{"formula": "a 2-atom Ti cluster on Ag(111)", "case": "lowest form found, unreacted with the surface", "xc": "RPBE", "remark": "the same calculation in r2SCAN+rVV10 missed its lab check", "energy released per atom when isolated adatoms aggregate into the cluster (positive if exothermic) [eV]": 0.62, "detachment energy of one atom to an isolated adatom [eV]": 1.24, "formation energy per atom with respect to bulk metal [eV]": 2.04, "cohesive energy per atom of the adsorbed cluster, including its bonding to the surface, vs. free atoms (positive = bound) [eV]": 2.77}
{"formula": "a 4-atom Nb cluster on bare CoSi2(111), ending in a Si-Co-Si trilayer", "case": "lowest form found, unreacted with the surface", "xc": "RPBE", "remark": "the same calculation in r2SCAN+rVV10 missed its lab check; rests on an intact structure that is metastable against reacting with the surface; the flat form isn't level", "energy released per atom when isolated adatoms aggregate into the cluster (positive if exothermic) [eV]": -0.84, "formation energy per atom with respect to bulk metal [eV]": 0.39, "cohesive energy per atom of the adsorbed cluster, including its bonding to the surface, vs. free atoms (positive = bound) [eV]": 6.00, "E_2 + E_2 − EN (adsorbed clusters, N the total number of atoms) [eV]": 0.82}
{"formula": "adsorbed 5-atom Rh cluster on hydroxylated monoclinic-phase HfO2(-111) carrying 2.3 terminal and 2.3 bridging OH per nm²", "case": "most stable structure located, not reacted with the substrate", "xc": "rev-vdW-DF2", "remark": "the same calculation in r2SCAN+rVV10 missed its lab check; may include a change of the surface itself", "energy released per atom when isolated adatoms aggregate into the cluster (positive if exothermic) [eV]": 0.91}
{"formula": "In4 cluster adsorbed on monolayer MoTe2", "case": "most stable structure located, not reacted with the substrate", "xc": "DFT-PBEsol", "remark": "the same calculation in r2SCAN+rVV10 missed its lab check", "energy released per atom when isolated adatoms aggregate into the cluster (positive if exothermic) [eV]": 0.57, "detachment energy of one atom to an isolated adatom [eV]": 1.25, "cohesive energy per atom of the adsorbed cluster, including its bonding to the surface, vs. free atoms (positive = bound) [eV]": 1.86, "E_2 + E_2 − EN (adsorbed clusters, N the total number of atoms) [eV]": 1.55}
{"formula": "a 3-atom Ti cluster on monolayer 1T-PtSe2", "case": "lowest form found, including any reaction with the surface", "xc": "DFT-PBEsol", "remark": "the same calculation in r2SCAN+rVV10 missed its lab check; an atom lies within the surface; it reacts with the surface, and a lower structure may well be missing", "energy released per atom when isolated adatoms aggregate into the cluster (positive if exothermic) [eV]": 0.76, "formation energy per atom with respect to bulk metal [eV]": -1.15, "cohesive energy per atom of the adsorbed cluster, including its bonding to the surface, vs. free atoms (positive = bound) [eV]": 6.97}
{"formula": "Au2 cluster adsorbed on Si(111) with 1 ML H (H to top Si atom ratio of 1:1)", "case": "lowest energy found, reactions with the surface allowed", "xc": "r2SCAN+rVV10", "remark": "this method missed its lab check; it reacts with the surface, and a lower structure may well be missing", "energy released per atom when isolated adatoms aggregate into the cluster (positive if exothermic) [eV]": 0.99}
{"formula": "Mg_3/WC(0001)-W (clean surface, W-terminated)", "case": "most stable structure located, not reacted with the substrate", "xc": "r2SCAN+rVV10", "remark": "this method missed its lab check; a much lower form may have been missed; the program warned about an electronic state; the heaped form may be barely stable, or a saddle", "energy released per atom when isolated adatoms aggregate into the cluster (positive if exothermic) [eV]": 0.16, "detachment energy of one atom to an isolated adatom [eV]": 0.31, "formation energy per atom with respect to bulk metal [eV]": -0.33, "cohesive energy per atom of the adsorbed cluster, including its bonding to the surface, vs. free atoms (positive = bound) [eV]": 2.14}
{"formula": "a 6-atom Re cluster on θ-TaN(0001), with a full layer of NH in the places of the next N", "case": "lowest form found, unreacted with the surface", "xc": "DFT-PBEsol", "remark": "the same calculation in r2SCAN+rVV10 missed its lab check; rests on an intact structure that is metastable against reacting with the surface; an idealized termination", "energy released per atom when isolated adatoms aggregate into the cluster (positive if exothermic) [eV]": 1.60, "detachment energy of one atom to an isolated adatom [eV]": 2.84, "formation energy per atom with respect to bulk metal [eV]": 3.11, "cohesive energy per atom of the adsorbed cluster, including its bonding to the surface, vs. free atoms (positive = bound) [eV]": 5.68, "E_4 + E_2 − EN (adsorbed clusters, N the total number of atoms) [eV]": 3.48, "E_3 + E_3 − EN (adsorbed clusters, N the total number of atoms) [eV]": 1.26}
{"formula": "a 5-atom Ti cluster on bare RuAl(110)", "case": "lowest form found, unreacted with the surface", "xc": "DFT-PBEsol", "remark": "the same calculation in r2SCAN+rVV10 missed its lab check", "energy released per atom when isolated adatoms aggregate into the cluster (positive if exothermic) [eV]": -0.32, "detachment energy of one atom to an isolated adatom [eV]": -0.21, "formation energy per atom with respect to bulk metal [eV]": -0.44, "cohesive energy per atom of the adsorbed cluster, including its bonding to the surface, vs. free atoms (positive = bound) [eV]": 6.26, "E_3 + E_2 − EN (adsorbed clusters, N the total number of atoms) [eV]": -0.65}
{"formula": "Mn_5 on α-cristobalite SiO2(101) with 4.9 F/nm²", "case": "most stable structure located, not reacted with the substrate", "xc": "DFT-PBEsol", "remark": "the same calculation in r2SCAN+rVV10 missed its lab check; a much lower form may have been missed; rests on an intact structure that is metastable against reacting with the surface; a cluster changed between flat and heaped in this method; the flat form may be barely stable, or a saddle; the flat form isn't level", "energy released per atom when isolated adatoms aggregate into the cluster (positive if exothermic) [eV]": 1.82, "detachment energy of one atom to an isolated adatom [eV]": 3.38, "cohesive energy per atom of the adsorbed cluster, including its bonding to the surface, vs. free atoms (positive = bound) [eV]": 1.88, "E_3 + E_2 − EN (adsorbed clusters, N the total number of atoms) [eV]": 3.53}
{"formula": "Pt_6 supported on the 0.5 ML (2×1) phase of O chemisorbed in the threefold hollows of W(110)", "case": "most stable structure located, not reacted with the substrate", "xc": "RPBE", "remark": "the same calculation in r2SCAN+rVV10 missed its lab check; a larger cell may hold a lower, longer shape; rests on an intact structure that is metastable against reacting with the surface", "energy released per atom when isolated adatoms aggregate into the cluster (positive if exothermic) [eV]": -0.44, "detachment energy of one atom to an isolated adatom [eV]": -0.37, "formation energy per atom with respect to bulk metal [eV]": 0.56, "cohesive energy per atom of the adsorbed cluster, including its bonding to the surface, vs. free atoms (positive = bound) [eV]": 4.27, "E_4 + E_2 − EN (adsorbed clusters, N the total number of atoms) [eV]": -1.62, "E_3 + E_3 − EN (adsorbed clusters, N the total number of atoms) [eV]": -3.35}
{"formula": "Fe_2 on ML 1T-HfS2", "case": "most stable structure located, not reacted with the substrate", "xc": "r2SCAN+rVV10", "remark": "this method missed its lab check; rests on an intact structure that is metastable against reacting with the surface", "energy released per atom when isolated adatoms aggregate into the cluster (positive if exothermic) [eV]": -0.53, "detachment energy of one atom to an isolated adatom [eV]": -1.06, "formation energy per atom with respect to bulk metal [eV]": 1.80, "cohesive energy per atom of the adsorbed cluster, including its bonding to the surface, vs. free atoms (positive = bound) [eV]": 3.08}
{"formula": "a 3-atom Sb cluster on Ru(0001), with a quarter layer of O in hcp hollows (2×2)", "case": "lowest form found, unreacted with the surface", "xc": "DFT-PBEsol", "remark": "the same calculation in r2SCAN+rVV10 missed its lab check", "energy released per atom when isolated adatoms aggregate into the cluster (positive if exothermic) [eV]": -0.02, "cohesive energy per atom of the adsorbed cluster, including its bonding to the surface, vs. free atoms (positive = bound) [eV]": 4.37}
{"formula": "Nb5 cluster on Ir(111)", "case": "most stable structure located, not reacted with the substrate", "xc": "RPBE", "remark": "the same calculation in r2SCAN+rVV10 missed its lab check", "energy released per atom when isolated adatoms aggregate into the cluster (positive if exothermic) [eV]": -0.33, "detachment energy of one atom to an isolated adatom [eV]": -0.25, "formation energy per atom with respect to bulk metal [eV]": 0.14, "cohesive energy per atom of the adsorbed cluster, including its bonding to the surface, vs. free atoms (positive = bound) [eV]": 6.25, "E_3 + E_2 − EN (adsorbed clusters, N the total number of atoms) [eV]": -0.16}
{"formula": "a 3-atom Ru cluster on bare monoclinic WO3(001)", "case": "lowest form found, unreacted with the surface", "xc": "DFT-PBEsol", "remark": "the same calculation in r2SCAN+rVV10 missed its lab check", "energy released per atom when isolated adatoms aggregate into the cluster (positive if exothermic) [eV]": 0.52, "formation energy per atom with respect to bulk metal [eV]": 2.86, "cohesive energy per atom of the adsorbed cluster, including its bonding to the surface, vs. free atoms (positive = bound) [eV]": 4.91}
{"formula": "6-atom Zn cluster on bare β-Si3N4(0001)", "case": "most stable structure located, not reacted with the substrate", "xc": "DFT-PBEsol", "remark": "the same calculation in r2SCAN+rVV10 missed its lab check; the intact adatom is only metastable; a cluster changed between flat and heaped in this method; the surface is metastable, as it has a lower form; the flat form isn't level", "energy released per atom when isolated adatoms aggregate into the cluster (positive if exothermic) [eV]": 0.23, "detachment energy of one atom to an isolated adatom [eV]": 0.15}
{"formula": "Al_3 supported on the 0.5 ML (2×1) phase of O chemisorbed in the threefold hollows of Mo(110)", "case": "lowest energy found, reactions with the surface allowed", "xc": "RPBE", "remark": "the same calculation in r2SCAN+rVV10 missed its lab check; it reacts with the surface, and a lower structure may well be missing", "energy released per atom when isolated adatoms aggregate into the cluster (positive if exothermic) [eV]": 0.66, "formation energy per atom with respect to bulk metal [eV]": -0.29, "cohesive energy per atom of the adsorbed cluster, including its bonding to the surface, vs. free atoms (positive = bound) [eV]": 3.44}
{"formula": "Mg2 cluster on Cu(100)", "case": "most stable structure located, not reacted with the substrate", "xc": "RPBE", "remark": "the same calculation in r2SCAN+rVV10 missed its lab check", "energy released per atom when isolated adatoms aggregate into the cluster (positive if exothermic) [eV]": 0.07, "detachment energy of one atom to an isolated adatom [eV]": 0.15, "formation energy per atom with respect to bulk metal [eV]": -0.08, "cohesive energy per atom of the adsorbed cluster, including its bonding to the surface, vs. free atoms (positive = bound) [eV]": 1.41}
{"formula": "a 6-atom Sn cluster on a free monolayer of MoS2, with one top S in 16 missing", "case": "lowest form found, unreacted with the surface", "xc": "HSE06+D3(BJ)//r2SCAN+rVV10", "remark": "the same calculation in r2SCAN+rVV10 missed its lab check; each separated part has a vacancy of its own", "energy released per atom when isolated adatoms aggregate into the cluster (positive if exothermic) [eV]": -0.71, "E_4 + E_2 − EN (adsorbed clusters, N the total number of atoms) [eV]": -0.70}
{"formula": "a 2-atom Cu cluster on bare C54-TiSi2(001)", "case": "lowest form found, including any reaction with the surface", "xc": "r2SCAN+rVV10", "remark": "this method missed its lab check; may include a change of the surface itself; it reacts with the surface, and a lower structure may well be missing; the thin slab distorts; the surface is metastable, as it has a lower form", "energy released per atom when isolated adatoms aggregate into the cluster (positive if exothermic) [eV]": -0.26}
{"formula": "a 3-atom Fe cluster on bare Ge(100), with buckled dimers (p(2×2))", "case": "lowest form found, including any reaction with the surface", "xc": "rev-vdW-DF2", "remark": "the same calculation in r2SCAN+rVV10 missed its lab check; may include a change of the surface itself; an atom lies within the surface; the lowest form lies wholly beneath the top layer; it reacts with the surface, and a lower structure may well be missing", "energy released per atom when isolated adatoms aggregate into the cluster (positive if exothermic) [eV]": 0.19, "formation energy per atom with respect to bulk metal [eV]": 0.52, "cohesive energy per atom of the adsorbed cluster, including its bonding to the surface, vs. free atoms (positive = bound) [eV]": 4.51}
{"formula": "Sn_4 on ML 1T-SnS2", "case": "most stable structure located, not reacted with the substrate", "xc": "DFT-PBEsol", "remark": "the same calculation in r2SCAN+rVV10 missed its lab check", "energy released per atom when isolated adatoms aggregate into the cluster (positive if exothermic) [eV]": 0.10, "detachment energy of one atom to an isolated adatom [eV]": 0.36, "E_2 + E_2 − EN (adsorbed clusters, N the total number of atoms) [eV]": 0.73}
{"formula": "3-atom Fe cluster on single-layer hexagonal BN", "case": "most stable structure located, not reacted with the substrate", "xc": "rev-vdW-DF2", "remark": "the same calculation in r2SCAN+rVV10 missed its lab check", "energy released per atom when isolated adatoms aggregate into the cluster (positive if exothermic) [eV]": 1.70, "detachment energy of one atom to an isolated adatom [eV]": 2.60, "formation energy per atom with respect to bulk metal [eV]": 3.03, "cohesive energy per atom of the adsorbed cluster, including its bonding to the surface, vs. free atoms (positive = bound) [eV]": 2.00}
{"formula": "Mn_3 cluster on the clean wurtzite ZnO(10-10) surface", "case": "most stable structure located, not reacted with the substrate", "xc": "rev-vdW-DF2", "remark": "the same calculation in r2SCAN+rVV10 missed its lab check; the intact adatom is only metastable; rests on an intact structure that is metastable against reacting with the surface", "energy released per atom when isolated adatoms aggregate into the cluster (positive if exothermic) [eV]": 0.00, "detachment energy of one atom to an isolated adatom [eV]": -0.34}